Computed values

With r²SCAN+rVV10//rev-vdW-DF2, we obtain for RhH(PF₃)₄* → RhH(PF₃)₃* + PF₃* on NH-precovered Rh(111) (5.7 NH/nm²) (A = 1.57 nm²) (remark: the same calculation in rev-vdW-DF2 missed its lab check on clean surfaces' barriers; the slab's lower magnetic state isn't used; it binds differently on the clean surface; the clean surface's value is doubtful) a transition-state destabilisation relative to the clean surface, both energies referenced to the gas (positive = less stable) of 0.34 eV. With RPBE//rev-vdW-DF2, we obtain for the elementary step Co(CO)₃(NO)* ⟶ Co(CO)₃* + NO* on CoSi₂(111) (Si termination) precovered with 5.4 CH₃/nm² (A = 1.12 nm²) (remark: the surface itself rearranges; the clean surface's value is doubtful; it binds differently on the clean surface) a transition-state destabilisation relative to the clean surface, both energies referenced to the gas (positive = less stable) of 0.11 eV. With r²SCAN+rVV10//rev-vdW-DF2, we obtain for the reaction HCOOH* → HCOO* + H* on Ru(10-15) precovered with 1.8 acac per nm² (1.69 nm² cell, acac: acetylacetonate) (remark: the same calculation in rev-vdW-DF2 missed its lab check on clean surfaces' barriers; the barrier may be far too high, as the path may not begin at the reactant's lowest pose; the clean surface's value is doubtful; the clean surface's cell may differ in width) a transition-state destabilisation relative to the clean surface, both energies referenced to the gas (positive = less stable) of -0.35 eV. With rev-vdW-DF2, we obtain for CH₃CH(CH₃)OH(ad) → CH₃C(CH₃)OH(ad) + H(ad) on Cp/Mo(110) (Cp precoverage 2.3 × 10¹⁴ cm⁻²) (A = 1.75 nm²) (remark: this method missed its lab check on clean surfaces' barriers; the clean surface's cell may differ in width) a transition-state destabilisation relative to the clean surface, both energies referenced to the gas (positive = less stable) of 0.28 eV. With RPBE//rev-vdW-DF2, we obtain for IrH(CO)₄* dissociation to Ir(CO)₄* + H* on O/Ir(111) with 7.8 O atoms/nm² (A = 1.03 nm²) (remark: the layer rearranges into a higher form than its reference, and a lower one may exist; the clean surface's value is doubtful) a transition-state destabilisation relative to the clean surface, both energies referenced to the gas (positive = less stable) of 2.46 eV. Calculations on SiH₂Cl₂* dissociating to SiH₂Cl* + Cl* on Co/Si-terminated CoSi(100) at 0.6 iPr-dad/nm² (1.56 nm² cell, iPr-dad: 1,4-diisopropyl-1,4-diazabutadiene) with r²SCAN+rVV10//rev-vdW-DF2 (remark: the same calculation in rev-vdW-DF2 missed its lab check on clean surfaces' barriers; the barrier may be far too high, as the path may not begin at the reactant's lowest pose; the slab's lower magnetic state isn't used; the clean surface's value is doubtful; the clean surface's cell may differ in width) yield a transition-state destabilisation relative to the clean surface, both energies referenced to the gas (positive = less stable) of -0.23 eV. With optB88-vdW//rev-vdW-DF2, we obtain for the reaction Ni(CH2CHCH2)(Cp)* → Ni(Cp)* + CH2CHCH2* on Ni/Si-terminated NiSi(111) precovered with 4.3 I per nm² (A = 1.16 nm²) (remark: the same calculation in rev-vdW-DF2 missed its lab check on clean surfaces' barriers; the layer rearranges into a higher form than its reference, and a lower one may exist; the clean surface was searched harder than the layer; it binds differently on the clean surface) a transition-state destabilisation relative to the clean surface, both energies referenced to the gas (positive = less stable) of 1.61 eV. With RPBE//rev-vdW-DF2, we obtain for the reaction Al(N(CH₃)₂)3* → Al(N(CH₃)₂)2* + N(CH₃)₂* on Al/Ni-terminated NiAl(110) precovered with 8.5 CO per nm² (A = 1.64 nm²) (remark: the surface itself rearranges; it binds differently on the clean surface) a transition-state destabilisation relative to the clean surface, both energies referenced to the gas (positive = less stable) of 2.79 eV. With r²SCAN+rVV10//rev-vdW-DF2, we obtain for the reaction Ru(chd)(CO)3* → Ru(CO)3* + chd* on Al-terminated RuAl(100) precovered with 6.2 CH3 per nm² (1.61 nm² cell, chd: 1,3-cyclohexadiene) (remark: the same calculation in rev-vdW-DF2 missed its lab check on clean surfaces' barriers; the clean surface's value is doubtful; DFT didn't follow the whole path; it binds differently on the clean surface) a transition-state destabilisation relative to the clean surface, both energies referenced to the gas (positive = less stable) of 0.61 eV. With rev-vdW-DF2, we obtain for SiH₃N(CH₃)₂* → SiH₂N(CH₃)₂* + H* on O-precovered, Si-terminated Mo₃Si(110) (16.3 O/nm²) (A = 1.35 nm²) (remark: this method missed its lab check on clean surfaces' barriers; the surface itself rearranges; counts from the reactant's rearranged layer; the top may be too high, as its layer is in a higher form than the reactant's; the search may have missed a lower arrangement of the layer; may include a further rebuilding of the surface; it binds differently on the clean surface) a transition-state destabilisation relative to the clean surface, both energies referenced to the gas (positive = less stable) of 1.25 eV. Calculations on the reaction Sc(Me-amd)3* → Sc(CH3NC(CH3)NCH2)(Me-amd)2* + H* on Al/Sc-terminated Al3Sc(111) precovered with 6.9 H per nm² (2.03 nm² cell, Me-amd: N,N'-dimethylacetamidinate) with RPBE//rev-vdW-DF2 (remark: the layer rearranges into a higher form than its reference, and a lower one may exist; the search may have missed a lower arrangement of the layer; it binds differently on the clean surface) yield a transition-state destabilisation relative to the clean surface, both energies referenced to the gas (positive = less stable) of 0.96 eV. With rev-vdW-DF2, we obtain for dissociation of adsorbed SiH₃CH₃ into adsorbed CH₃ and SiH₃ on the Si-terminated (112) surface of tetragonal WSi₂ carrying 16.9 F atoms per nm² (A = 1.24 nm²) (remark: this method missed its lab check on clean surfaces' barriers; the layer has a lower arrangement that the search missed; the barrier may be too high, as the path starts above the reactants' lowest state; the surface itself rearranges; counts from the reactant's rearranged layer; the top may be too high, as its layer is in a higher form than the reactant's; may include a further rebuilding of the surface; only an estimate, as no saddle converged; it binds differently on the clean surface) a transition-state destabilisation relative to the clean surface, both energies referenced to the gas (positive = less stable) of 4.55 eV.